Y8RhIn3 [P63mc]
functional: r²SCAN
states at the Fermi level: 0.12 per eV per atom

Ir4TiLa2Ge3 [#115]
functional: r²SCAN
states at the Fermi level: 0.50 per eV per atom